DFT results

| Crystal | System | Functional | Remark | Result |
|---|---|---|---|---|
| IrCl(CO)3 + SiH2 → Ir(SiH2Cl)(CO)3 (insertion, gas phase) | - | collision theory for hard spheres 5 Å across | not checked against measurements; no saddle was found, and the real rate may be far lower; may be far slower at low pressure | log10 of an upper limit on the rate constant (cm³ molecule⁻¹ s⁻¹) at 100 °C in the high-pressure limit -9.4; log10 of an upper limit on the rate constant (cm³ molecule⁻¹ s⁻¹) at 200 °C in the high-pressure limit -9.3; log10 of an upper limit on the rate constant (cm³ molecule⁻¹ s⁻¹) at 300 °C in the high-pressure limit -9.3; log10 of an upper limit on the rate constant (cm³ molecule⁻¹ s⁻¹) at 400 °C in the high-pressure limit -9.2 |
| Al substituting for one Si atom at a depth of 5.3 Å in Si-terminated ZrSi2(021) | axes c < a < b | RPBE on rescaled rev-vdW-DF2 geometries | the same calculation in rev-vdW-DF2 missed its lab check on pure metals | energy to replace one silicon atom with aluminum using the elemental solids as reservoirs 0.28 eV |
| CH2CHCCH(ads) → CHCHCCH(ads) + H(ads) on NiSi(010) (Ni/Si termination, b < a < c) | - | optB88-vdW//rev-vdW-DF2 | the same calculation in rev-vdW-DF2 missed its lab check | barrier height from the adsorbed reactant to the transition state 0.98 eV; energy of the activated complex relative to the reactant in the gas phase -2.34 eV |
| atomic O adsorbed on bare rutile TiO2(110) | coverage 0.87 per nm² | ωB97M-V//r2SCAN+rVV10 | not checked against measurements; depends on the slab's thickness | energy of adsorption, negative when adsorption is favorable -1.76 eV; E_ads (vs. ½ O2) 0.91 eV |
| neutral C atom interacting with a neutral W atom in vacuum | lowest-lying state found, classical elastic scattering, repulsive part of the interaction, W initially at rest, vs. C lab kinetic energy | scalar-relativistic r2SCAN | not checked against measurements | nuclear stopping power per unit atomic number density at 107 eV 31.6 eV Å²; nuclear stopping power per unit atomic number density at 320 eV 57.9 eV Å²; nuclear stopping power per unit atomic number density at 1065 eV 96.6 eV Å²; nuclear stopping power per unit atomic number density at 3196 eV 136 eV Å² |
| interstitial H at the metastable form of the coincidence interface of Al-terminated θ-CuAl2(001) with N-terminated WC-type TaN(0001) | one solute atom per 1.08 nm², matched at 3:15 surface cells, rotated by 15°, TaN strained by 0.1% and -3.7% | RPBE | the same calculation in r2SCAN missed its lab check; an idealized interface, with no sites tried inside the TaN; the clean interface may be only metastable; a lower structure may exist; the fracture surfaces are metastable; the conductor would break within itself first | Rice-Wang embrittlement energy per solute atom, signed negative for embrittlers and positive for cohesion enhancers, solute ending up on the TaN fracture surface -1.10 eV |
| amorphous In-Zn oxide (In:Zn = 1:5) | H atom (neighbours Zn at 1.67 Å (which has 4 O), Zn at 1.73 Å (4 O); nearest O at 2.18 and 2.38 Å) with the most spin in its sphere at interstitial H (charge 0; as H on metal; nearest metals Zn at 1.7 Å, Zn at 1.7 Å, Zn at 2.6 Å, Zn at 2.8 Å and Zn at 2.9 Å) | r2SCAN | a learned potential made the glass; this form is never the stable one in HSE06 | Ns↑ − Ns↓ in the atom's PAW sphere 0.171 electrons |
| adsorbate-free Mo(110) surface | ordered monolayer of the phosphonic acid C2H7O3P (R-PO(OH)2 → RPO3H* + ½ H2, R = ethyl), 3.58 molecules/nm², 1 per cell | rev-vdW-DF2 | - | mean number of surface anchoring bonds 4 per molecule; mean bonding distance between oxygen in the molecule and molybdenum in the surface 2.30 Å |